DFT results

Q: What does SevenNet-0 (machine-learned potential) give for Hf$_5$CrN$_6$ in #12 (remark: not the ground state)?
A: The lowest optical phonon at the zone centre (negative if imaginary) is 66.46 cm⁻¹.